Simulation summary

ωB97M-V/C-PCM//B3LYP-D4 gives the aqueous oxidation of the Si-Si bond of Si(SiH3)F2-SiH3 (a cluster model of silicon) by ClO⁻ (3 further explicit waters, etchant at 1 mol/L, multistep oxidation) (remark: this method missed its lab check) a Gibbs energy of the reactant complex relative to the separated reactants (25 °C) of 23.8 kJ/mol, a Gibbs energy of the intermediate relative to the separated reactants (adduct, 25 °C) of -17.2 kJ/mol, a Gibbs energy of the second transition state relative to the separated reactants (Si-O forms, Si-Si breaks and O-Cl breaks, 25 °C) of 7.6 kJ/mol and a Gibbs energy of the product complex relative to the separated reactants (25 °C) of -517.2 kJ/mol. r²SCAN-D4/SMD//B3LYP-D4 gives Ge–Ge bond scission in GeH₂(GeH₃)-GeH₃ (Ge cluster model) by aqueous HF₂⁻ in the presence of NH₄⁺ (reactants plus 3 explicit H2O, preformed etchant complex conc. 1 M, direct non-adduct route) (remark: this method missed its lab check) a Gibbs energy of the reactant complex relative to the separated reactants (25 °C) of 26.4 kJ/mol, a Gibbs energy of the first intermediate relative to the separated reactants (with the bond broken and a new group on the center, 25 °C) of 148.4 kJ/mol, a Gibbs energy of the second intermediate relative to the separated reactants (with the bond broken and a new group on the center, 25 °C) of 146.4 kJ/mol and a Gibbs energy of the product complex relative to the separated reactants (25 °C) of 39.5 kJ/mol. r²SCAN-D4/SMD//B3LYP-D4 predicts that the breaking of the Ge-Si bond in a cluster model of SiGe, Ge(OH)₃-SiH₃, on reaction with HF₂⁻ in the aqueous phase (3 added explicit waters, c(etchant) = 1 mol/L, along the associative path) (remark: this method missed its lab check) has a Gibbs energy of the reactant complex relative to the separated reactants (25 °C) of 2.4 kJ/mol, a Gibbs energy of the first transition state relative to the separated reactants (Ge-F forms, 25 °C) of 33.5 kJ/mol, a Gibbs energy of the first intermediate relative to the separated reactants (adduct, 25 °C) of 11.4 kJ/mol, a Gibbs energy of the second transition state relative to the separated reactants (Ge-Si breaks, 25 °C) of 137.4 kJ/mol, a Gibbs energy of the second intermediate relative to the separated reactants (with the bond broken and a new group on the center, 25 °C) of 126.6 kJ/mol and a Gibbs energy of the third transition state relative to the separated reactants (2 H transfers, 25 °C) of 133.7 kJ/mol. r²SCAN-D4/SMD//B3LYP-D4 predicts that the aqueous cleavage of the Si-H bond of Si(OH)-H on an edge of a ten-atom cage cut from silicon and capped with H, as on a (100) face (a cluster model of silicon) by HF2⁻ (3 added explicit waters, c(etchant) = 1 mol/L, along the associative path) (remark: this method missed its lab check) has a Gibbs energy of the reactant complex relative to the separated reactants (25 °C) of 12.7 kJ/mol, a Gibbs energy of the first transition state relative to the separated reactants (Si-F forms and 2 H transfers, 25 °C) of 44.7 kJ/mol, a Gibbs energy of the intermediate relative to the separated reactants (adduct, 25 °C) of 40.8 kJ/mol, a Gibbs energy of the second transition state relative to the separated reactants (Si-H breaks and 2 H transfers, 25 °C) of 59.2 kJ/mol and a Gibbs energy of the product complex relative to the separated reactants (25 °C) of -70.4 kJ/mol. ωB97M-V/SMD//B3LYP-D4 gives the aqueous cleavage of the Si-O bond of Si(OH)2F-OSiH3 (a cluster model of SiO2) by HF with H3O⁺ (3 further explicit waters, etchant at 1 mol/L, its parts already together, associative path) (remark: this method missed its lab check) a Gibbs energy of the reactant complex relative to the separated reactants (25 °C) of 25.5 kJ/mol, a Gibbs energy of the first transition state relative to the separated reactants (Si-F forms and H transfer, 25 °C) of 53.1 kJ/mol, a Gibbs energy of the first intermediate relative to the separated reactants (adduct, 25 °C) of 29.8 kJ/mol, a Gibbs energy of the second intermediate relative to the separated reactants (adduct, 25 °C) of 29.8 kJ/mol, a Gibbs energy of the third transition state relative to the separated reactants (Si-O breaks, 25 °C) of 38.6 kJ/mol and a Gibbs energy of the product complex relative to the separated reactants (25 °C) of 19.1 kJ/mol. ωB97M-V/C-PCM//B3LYP-D4 gives the aqueous oxidation of the Ge-Ge bond of GeH(GeH3)(SiH3)-GeH3 (a cluster model of SiGe) by H2O2 (3 further explicit waters, etchant at 1 mol/L, one-step oxidation) (remark: this method missed its lab check) a Gibbs energy of the reactant complex relative to the separated reactants (25 °C) of 44.9 kJ/mol and a Gibbs energy of the product complex relative to the separated reactants (25 °C) of -303.3 kJ/mol. r²SCAN-D4/SMD//B3LYP-D4 gives H₂O₂-mediated Ge–O bond scission in the GeO₂ model cluster GeCl₂(OH)-OGeH₃ in water without cleavage of the etchant's O–O bond (3 added explicit waters, c(etchant) = 1 mol/L, along the associative path) (remark: this method missed its lab check) a Gibbs energy of the reactant complex relative to the separated reactants (25 °C) of 15.0 kJ/mol, a Gibbs energy of the first intermediate relative to the separated reactants (adduct, 25 °C) of 24.2 kJ/mol, a Gibbs energy of the second intermediate relative to the separated reactants (adduct, 25 °C) of 26.7 kJ/mol, a Gibbs energy of the third transition state relative to the separated reactants (Ge-O breaks, 25 °C) of 48.7 kJ/mol and a Gibbs energy of the product complex relative to the separated reactants (25 °C) of 24.1 kJ/mol. ωB97M-V/C-PCM//B3LYP-D4 predicts that the aqueous cleavage of the Si-O bond of Si(CH2Cl)(OH)2-OSiH3 (a cluster model of a low-k film or a silane's monolayer) by water (microsolvated by 3 additional waters, in pure water, associative channel) (remark: this method missed its lab check) has a Gibbs energy of the reactant complex relative to the separated reactants (25 °C) of 10.4 kJ/mol, a Gibbs energy of the first intermediate relative to the separated reactants (adduct, 25 °C) of 97.2 kJ/mol, a Gibbs energy of the second intermediate relative to the separated reactants (adduct, 25 °C) of 78.7 kJ/mol and a Gibbs energy of the product complex relative to the separated reactants (25 °C) of 27.3 kJ/mol. ωB97M-V/C-PCM//B3LYP-D4 gives the aqueous cleavage of the Si-Si bond of Si(OH)3-SiH3 (a cluster model of silicon) by water (helped by ethylenediamine) (3 further explicit waters, etchant at 1 mol/L, associative path) (remark: this method missed its lab check) a Gibbs energy of the reactant complex relative to the separated reactants (25 °C) of -0.6 kJ/mol, a Gibbs energy of the first transition state relative to the separated reactants (Si-O forms and 2 H transfers, 25 °C) of 44.0 kJ/mol, a Gibbs energy of the first intermediate relative to the separated reactants (adduct, 25 °C) of 32.4 kJ/mol, a Gibbs energy of the second transition state relative to the separated reactants (Si-Si breaks, 25 °C) of 35.5 kJ/mol, a Gibbs energy of the second intermediate relative to the separated reactants (with the bond broken and a new group on the center, 25 °C) of -3.4 kJ/mol and a Gibbs energy of the third intermediate relative to the separated reactants (with the bond broken and a new group on the center, 25 °C) of 2.1 kJ/mol. PBE0-D3(BJ)/SMD//B3LYP-D4 predicts that the aqueous cleavage of the Ge-O bond of Ge(OH)3-OSiH3 (a cluster model of SiGe's oxide) by water (3 further explicit waters, in pure water, associative path) (remark: this method missed its lab check) has a Gibbs energy of the reactant complex relative to the separated reactants (25 °C) of 9.7 kJ/mol, a Gibbs energy of the first transition state relative to the separated reactants (Ge-O forms, 25 °C) of 28.3 kJ/mol, a Gibbs energy of the first intermediate relative to the separated reactants (adduct, 25 °C) of 27.7 kJ/mol, a Gibbs energy of the second intermediate relative to the separated reactants (adduct, 25 °C) of 46.9 kJ/mol, a Gibbs energy of the third intermediate relative to the separated reactants (adduct, 25 °C) of 45.1 kJ/mol and a Gibbs energy of the product complex relative to the separated reactants (25 °C) of 17.5 kJ/mol. LC-ωPBE-D3(BJ)/SMD//B3LYP-D4 predicts that Si–O bond hydrolysis of Si(OH)₃-OH in water (microsolvated by 3 additional waters, in pure water, associative channel) (remark: this method missed its lab check) has a Gibbs energy of the reactant complex relative to the separated reactants (25 °C) of 11.9 kJ/mol, a Gibbs energy of the first intermediate relative to the separated reactants (adduct, 25 °C) of 60.6 kJ/mol, a Gibbs energy of the second intermediate relative to the separated reactants (adduct, 25 °C) of 92.5 kJ/mol, a Gibbs energy of the third intermediate relative to the separated reactants (adduct, 25 °C) of 61.6 kJ/mol, a Gibbs energy of the fourth transition state relative to the separated reactants (Si-O breaks, 25 °C) of 62.8 kJ/mol and a Gibbs energy of the product complex relative to the separated reactants (25 °C) of 12.8 kJ/mol. PBE0-D3(BJ)/SMD//B3LYP-D4 predicts that the aqueous reaction Si(NHSiH₃)₃-NH₂ + H₂F₃⁻ (Si–N scission, SiN_x cluster model) (3 added explicit waters, c(etchant) = 1 mol/L, along the associative path) (remark: this method missed its lab check) has a Gibbs energy of the reactant complex relative to the separated reactants (25 °C) of -3.7 kJ/mol, a Gibbs energy of the first transition state relative to the separated reactants (Si-F forms, 25 °C) of 27.2 kJ/mol, a Gibbs energy of the intermediate relative to the separated reactants (adduct, 25 °C) of -34.5 kJ/mol, a Gibbs energy of the second transition state relative to the separated reactants (Si-N breaks and H transfer, 25 °C) of -6.6 kJ/mol and a Gibbs energy of the product complex relative to the separated reactants (25 °C) of -68.0 kJ/mol. PBE0-D3(BJ)/SMD//B3LYP-D4 predicts that acid hydrolysis of the Zr–N bond by aqueous H₃O⁺ in the Zr(OH)₃-NH₂ cluster model of an oxidized zirconium nitride surface (3 extra explicit H2O, [etchant] = 1 M, hydrolysis pathway) (remark: this method missed its lab check; includes the metal's uptake of water; the metal may hold too few waters) has a Gibbs energy of the reactant complex relative to the separated reactants (25 °C) of -109.4 kJ/mol, a Gibbs energy of the transition state relative to the separated reactants (Zr-N breaks, 25 °C) of -60.3 kJ/mol and a Gibbs energy of the product complex relative to the separated reactants (25 °C) of -105.1 kJ/mol. LC-ωPBE-D3(BJ)/SMD//B3LYP-D4 gives the attack by the O atom of aqueous NH₂OH on HfO₂ (modeled by the Hf(OH)₃-OHf(OH)₃ cluster) with rupture of the Hf–O bond (plus 3 explicit H2O, etchant conc. 1 M, route beginning with attachment of the incoming group to the metal) (remark: this method missed its lab check; includes the metal's uptake of water; the metal may hold too few waters; forms with a further bridge, which can be much lower, were left out) a Gibbs energy of the reactant complex relative to the separated reactants (25 °C) of -91.2 kJ/mol, a Gibbs energy of the first transition state relative to the separated reactants (Hf-O forms and H transfer, 25 °C) of -37.6 kJ/mol, a Gibbs energy of the first intermediate relative to the separated reactants (with the bond whole and a new group other than water on the metal, 25 °C) of -82.6 kJ/mol, a Gibbs energy of the second transition state relative to the separated reactants (H transfer, 25 °C) of -69.2 kJ/mol, a Gibbs energy of the second intermediate relative to the separated reactants (with the bond whole and a new group other than water on the metal, 25 °C) of -92.0 kJ/mol and a Gibbs energy of the third transition state relative to the separated reactants (Hf-O breaks, 25 °C) of -37.9 kJ/mol. PBE0-D3(BJ)/SMD//B3LYP-D4 gives the breaking of the Si-O bond in a cluster model of SiO₂, Si(OH)₃-OSi(OH)₃, on reaction with OH⁻ in the aqueous phase (3 added explicit waters, c(etchant) = 1 mol/L, along the associative path) (remark: this method missed its lab check) a Gibbs energy of the reactant complex relative to the separated reactants (25 °C) of -33.2 kJ/mol, a Gibbs energy of the first transition state relative to the separated reactants (Si-O forms and H transfer, 25 °C) of 16.0 kJ/mol, a Gibbs energy of the intermediate relative to the separated reactants (adduct, 25 °C) of -0.2 kJ/mol, a Gibbs energy of the second transition state relative to the separated reactants (Si-O breaks, 25 °C) of 19.5 kJ/mol and a Gibbs energy of the product complex relative to the separated reactants (25 °C) of -23.0 kJ/mol. ωB97M-V/SMD//B3LYP-D4 predicts that the aqueous reaction Si(NHSiH₃)₂F-NHSiH₃ + HF₂⁻ (Si–N scission, SiN_x cluster model) (3 added explicit waters, c(etchant) = 1 mol/L, along the associative path) (remark: this method missed its lab check) has a Gibbs energy of the reactant complex relative to the separated reactants (25 °C) of 21.1 kJ/mol, a Gibbs energy of the first transition state relative to the separated reactants (Si-F forms, 25 °C) of 37.5 kJ/mol, a Gibbs energy of the first intermediate relative to the separated reactants (adduct, 25 °C) of 11.1 kJ/mol, a Gibbs energy of the second transition state relative to the separated reactants (2 H transfers, 25 °C) of 29.6 kJ/mol, a Gibbs energy of the second intermediate relative to the separated reactants (adduct, 25 °C) of -2.4 kJ/mol and a Gibbs energy of the third transition state relative to the separated reactants (Si-N breaks, 25 °C) of 9.7 kJ/mol. PBE0-D3(BJ)/SMD//B3LYP-D4 gives the SiH₂(OH)-SnH₃ + H₂O₂ reaction in water (Si–Sn bond oxidation, cluster model of SiGeSn) (explicit solvation by 3 extra waters, 1 molar etchant, oxidation in more than one elementary step) (remark: this method missed its lab check) a Gibbs energy of the reactant complex relative to the separated reactants (25 °C) of 17.0 kJ/mol, a Gibbs energy of the first transition state relative to the separated reactants (Si-O forms, Si-Sn breaks and H transfer, 25 °C) of 55.9 kJ/mol, a Gibbs energy of the intermediate relative to the separated reactants (with the bond broken and a new group on the center, 25 °C) of 48.9 kJ/mol, a Gibbs energy of the second transition state relative to the separated reactants (Sn-O forms, O-O breaks and H transfer, 25 °C) of 73.6 kJ/mol and a Gibbs energy of the product complex relative to the separated reactants (25 °C) of -425.4 kJ/mol. ωB97M-V/SMD//B3LYP-D4 gives the aqueous cleavage of the Si-O bond of Si(CH2NH2)(OH)2-OSiH3 (a cluster model of a low-k film or a silane's monolayer) by acid hydrolysis with H3O⁺ (3 added explicit waters, c(etchant) = 1 mol/L, along the associative path) (remark: this method missed its lab check) a Gibbs energy of the reactant complex relative to the separated reactants (25 °C) of -61.0 kJ/mol, a Gibbs energy of the intermediate relative to the separated reactants (adduct, 25 °C) of 8.6 kJ/mol and a Gibbs energy of the product complex relative to the separated reactants (25 °C) of -46.6 kJ/mol. LC-ωPBE-D3(BJ)/SMD//B3LYP-D4 gives aqueous Si–N cleavage of the Si(NH₂)₂(OH)-NHSiH₃ cluster model of SiN_x with water as the reactant and HF as the promoter (3 added explicit waters, c(etchant) = 1 mol/L, along the associative path) (remark: this method missed its lab check) a Gibbs energy of the reactant complex relative to the separated reactants (25 °C) of -3.2 kJ/mol, a Gibbs energy of the first transition state relative to the separated reactants (Si-O forms, 25 °C) of 18.2 kJ/mol, a Gibbs energy of the first intermediate relative to the separated reactants (adduct, 25 °C) of 0.0 kJ/mol, a Gibbs energy of the second intermediate relative to the separated reactants (adduct, 25 °C) of -11.8 kJ/mol, a Gibbs energy of the third transition state relative to the separated reactants (2 H transfers, 25 °C) of 14.4 kJ/mol and a Gibbs energy of the third intermediate relative to the separated reactants (adduct, 25 °C) of -35.7 kJ/mol. ωB97M-V/SMD//B3LYP-D4 gives the aqueous cleavage of the Ga-O bond of Ga(OH)2(H2O)-OIn(OH)2(H2O) (a cluster model of an oxide of In, Ga, Zn or Sn, such as IGZO or ITO) by HF2⁻ (plus 3 explicit H2O, etchant conc. 1 M, route beginning with attachment of the incoming group to the metal) (remark: this method missed its lab check; includes the metal's uptake of water; the metal may hold too few waters; forms with a further bridge, which can be much lower, were left out) a Gibbs energy of the reactant complex relative to the separated reactants (25 °C) of -49.6 kJ/mol, a Gibbs energy of the first transition state relative to the separated reactants (Ga-F forms, 25 °C) of -37.5 kJ/mol, a Gibbs energy of the first intermediate relative to the separated reactants (with the bond whole and a new group other than water on the metal, 25 °C) of -39.8 kJ/mol, a Gibbs energy of the second transition state relative to the separated reactants (Ga-F forms, 25 °C) of -37.7 kJ/mol, a Gibbs energy of the second intermediate relative to the separated reactants (with the bond whole and a new group other than water on the metal, 25 °C) of -55.1 kJ/mol and a Gibbs energy of the product complex relative to the separated reactants (25 °C) of -37.3 kJ/mol. PBE0-D3(BJ)/SMD//B3LYP-D4 predicts that the Ga(OH)₂(H₂O)-AsH₂ + Cl₂ reaction in water (Ga–As bond oxidation, cluster model of GaAs) (3 further explicit waters, etchant at 1 mol/L) (remark: this method missed its lab check; includes the metal's uptake of water; the metal may hold too few waters) has a Gibbs energy of the reactant complex relative to the separated reactants (25 °C) of -2.6 kJ/mol and a Gibbs energy of the product complex relative to the separated reactants (25 °C) of -294.2 kJ/mol. PBE0-D3(BJ)/SMD//B3LYP-D4 gives the oxidation of the Si-Si bond in the silicon cluster model Si(OH)₃-SiH₃ by H₂O₂ in aqueous solution (1 further explicit water, etchant at 1 mol/L, multistep oxidation) (remark: this method missed its lab check) a Gibbs energy of the reactant complex relative to the separated reactants (25 °C) of 21.2 kJ/mol, a Gibbs energy of the first transition state relative to the separated reactants (Si-O forms and 2 H transfers, 25 °C) of 106.1 kJ/mol, a Gibbs energy of the intermediate relative to the separated reactants (adduct, 25 °C) of 58.4 kJ/mol, a Gibbs energy of the second transition state relative to the separated reactants (Si-O forms, Si-Si breaks, O-O breaks and H transfer, 25 °C) of 82.5 kJ/mol and a Gibbs energy of the product complex relative to the separated reactants (25 °C) of -510.9 kJ/mol. ωB97M-V/C-PCM//B3LYP-D4 predicts that the Si–N bond-breaking step in wet etching of silicon nitride by aqueous HF₂⁻ (SiF-NH at one corner of a Si₄(NH)₆ cage cluster, H at the others) (3 added explicit waters, c(etchant) = 1 mol/L, along the associative path) (remark: this method missed its lab check) has a Gibbs energy of the reactant complex relative to the separated reactants (25 °C) of 36.2 kJ/mol, a Gibbs energy of the first transition state relative to the separated reactants (Si-F forms and H transfer, 25 °C) of 50.2 kJ/mol, a Gibbs energy of the first intermediate relative to the separated reactants (adduct, 25 °C) of -12.7 kJ/mol, a Gibbs energy of the second intermediate relative to the separated reactants (adduct, 25 °C) of -18.4 kJ/mol, a Gibbs energy of the second transition state relative to the separated reactants (Si-N breaks, 25 °C) of -16.7 kJ/mol and a Gibbs energy of the product complex relative to the separated reactants (25 °C) of -91.4 kJ/mol. PBE0-D3(BJ)/SMD//B3LYP-D4 predicts that the aqueous cleavage of the Si-O bond of Si(CH=CH2)(OH)2-OSiH3 (a cluster model of a low-k film or a silane's monolayer) by water (helped by H3PO4) (3 added explicit waters, c(etchant) = 1 mol/L, along the associative path) (remark: this method missed its lab check) has a Gibbs energy of the reactant complex relative to the separated reactants (25 °C) of 5.3 kJ/mol, a Gibbs energy of the first transition state relative to the separated reactants (Si-O forms, 25 °C) of 69.1 kJ/mol, a Gibbs energy of the first intermediate relative to the separated reactants (adduct, 25 °C) of 64.3 kJ/mol, a Gibbs energy of the second intermediate relative to the separated reactants (adduct, 25 °C) of 78.8 kJ/mol, a Gibbs energy of the third transition state relative to the separated reactants (Si-O breaks and H transfer, 25 °C) of 81.3 kJ/mol and a Gibbs energy of the product complex relative to the separated reactants (25 °C) of 32.5 kJ/mol. r²SCAN-D4/SMD//B3LYP-D4 predicts that the wet-etch reaction in which aqueous F⁻ breaks the Si-Si bond of silicon modeled as a SiH(SiH₃)₂-SiH₃ cluster (explicit solvation by 3 extra waters, 1 molar etchant, direct channel, not via an adduct) (remark: this method missed its lab check) has a Gibbs energy of the reactant complex relative to the separated reactants (25 °C) of 31.1 kJ/mol, a Gibbs energy of the first transition state relative to the separated reactants (Si-F forms, Si-O forms and Si-Si breaks, 25 °C) of 127.2 kJ/mol, a Gibbs energy of the intermediate relative to the separated reactants (with the bond broken and a new group on the center, 25 °C) of 114.3 kJ/mol, a Gibbs energy of the second transition state relative to the separated reactants (H transfer, 25 °C) of 109.3 kJ/mol and a Gibbs energy of the product complex relative to the separated reactants (25 °C) of 0.2 kJ/mol. ωB97M-V/C-PCM//B3LYP-D4 gives the Si(SiH₃)₂(OH)-GeH₃ + H₂O₂ reaction in water (Si–Ge bond oxidation, cluster model of SiGe) (explicit solvation by 3 extra waters, 1 molar etchant, oxidation in more than one elementary step) (remark: this method missed its lab check) a Gibbs energy of the reactant complex relative to the separated reactants (25 °C) of 23.7 kJ/mol, a Gibbs energy of the first intermediate relative to the separated reactants (adduct, 25 °C) of 79.8 kJ/mol, a Gibbs energy of the second transition state relative to the separated reactants (H transfer, 25 °C) of 84.0 kJ/mol, a Gibbs energy of the second intermediate relative to the separated reactants (adduct, 25 °C) of 71.5 kJ/mol, a Gibbs energy of the third transition state relative to the separated reactants (Ge-O forms, Si-Ge breaks, O-O breaks and 2 H transfers, 25 °C) of 89.0 kJ/mol and a Gibbs energy of the product complex relative to the separated reactants (25 °C) of -423.8 kJ/mol. ωB97M-V/C-PCM//B3LYP-D4 predicts that the aqueous cleavage of the Si-O bond of Si(NH2)3-OSiH3 (a cluster model of silicon oxynitride) by F⁻ (3 further explicit waters, etchant at 1 mol/L, associative path) (remark: this method missed its lab check) has a Gibbs energy of the reactant complex relative to the separated reactants (25 °C) of 43.7 kJ/mol, a Gibbs energy of the first transition state relative to the separated reactants (Si-F forms, 25 °C) of 56.0 kJ/mol, a Gibbs energy of the intermediate relative to the separated reactants (adduct, 25 °C) of 33.6 kJ/mol, a Gibbs energy of the second transition state relative to the separated reactants (Si-O breaks, 25 °C) of 71.4 kJ/mol and a Gibbs energy of the product complex relative to the separated reactants (25 °C) of 12.5 kJ/mol. ωB97M-V/C-PCM//B3LYP-D4 gives the breaking of the Si-O bond in a cluster model of SiO₂, Si(OH)₃-OSi(OH)₃, on reaction with HF₂⁻ in the aqueous phase (no further explicit waters, etchant at 1 mol/L, associative path) (remark: this method missed its lab check; with so few waters the separated reactants lie too high, so the etchant seems too reactive) a Gibbs energy of the reactant complex relative to the separated reactants (25 °C) of -18.5 kJ/mol, a Gibbs energy of the first transition state relative to the separated reactants (Si-F forms, 25 °C) of 16.2 kJ/mol, a Gibbs energy of the intermediate relative to the separated reactants (adduct, 25 °C) of 0.8 kJ/mol, a Gibbs energy of the second transition state relative to the separated reactants (Si-O breaks and H transfer, 25 °C) of 25.2 kJ/mol and a Gibbs energy of the product complex relative to the separated reactants (25 °C) of -2.4 kJ/mol. LC-ωPBE-D3(BJ)/SMD//B3LYP-D4 predicts that the aqueous cleavage of the Si-O bond of Si(CH2SiH3)(OH)2-OSiH3 (a cluster model of a low-k film or a silane's monolayer) by F⁻ (3 added explicit waters, c(etchant) = 1 mol/L, along the associative path) (remark: this method missed its lab check) has a Gibbs energy of the reactant complex relative to the separated reactants (25 °C) of 24.6 kJ/mol, a Gibbs energy of the first transition state relative to the separated reactants (Si-F forms, 25 °C) of 55.7 kJ/mol, a Gibbs energy of the intermediate relative to the separated reactants (adduct, 25 °C) of 49.9 kJ/mol, a Gibbs energy of the second transition state relative to the separated reactants (Si-O breaks, 25 °C) of 75.9 kJ/mol and a Gibbs energy of the product complex relative to the separated reactants (25 °C) of 47.8 kJ/mol. LC-ωPBE-D3(BJ)/SMD//B3LYP-D4 gives Si–O bond cleavage in SiF₃-OAs(OH)₂ (a cluster model of As-doped oxide) by aqueous HF (3 added explicit waters, c(etchant) = 1 mol/L, along the associative path) (remark: this method missed its lab check) a Gibbs energy of the reactant complex relative to the separated reactants (25 °C) of 20.7 kJ/mol, a Gibbs energy of the first transition state relative to the separated reactants (Si-F forms and H transfer, 25 °C) of 45.4 kJ/mol, a Gibbs energy of the first intermediate relative to the separated reactants (adduct, 25 °C) of -6.4 kJ/mol, a Gibbs energy of the second transition state relative to the separated reactants (Si-O forms, 25 °C) of 27.3 kJ/mol, a Gibbs energy of the second intermediate relative to the separated reactants (adduct, 25 °C) of 9.9 kJ/mol and a Gibbs energy of the third intermediate relative to the separated reactants (adduct, 25 °C) of -5.9 kJ/mol. LC-ωPBE-D3(BJ)/SMD//B3LYP-D4 gives the aqueous cleavage of the Si-O bond of Si(CH3)2(OH)-OSiH3 (a cluster model of a low-k organosilicate) by HF with H3O⁺ (3 further explicit waters, etchant at 1 mol/L, its parts already together, direct path with no adduct) (remark: this method missed its lab check) a Gibbs energy of the reactant complex relative to the separated reactants (25 °C) of 22.5 kJ/mol, a Gibbs energy of the transition state relative to the separated reactants (Si-F forms, Si-O breaks and 3 H transfers, 25 °C) of 84.4 kJ/mol and a Gibbs energy of the product complex relative to the separated reactants (25 °C) of 17.4 kJ/mol. DLPNO-CCSD(T)/CBS//B3LYP-D4 plus ωB97M-V/SMD solvation predicts that the aqueous cleavage of the Si-F bond of SiH(SiH3)2-F (a cluster model of silicon after a halogen's etch) by water (3 further explicit waters, in pure water, associative path) (remark: this method missed its lab check) has a Gibbs energy of the reactant complex relative to the separated reactants (25 °C) of 23.8 kJ/mol, a Gibbs energy of the intermediate relative to the separated reactants (adduct, 25 °C) of 86.2 kJ/mol and a Gibbs energy of the product complex relative to the separated reactants (25 °C) of 34.4 kJ/mol.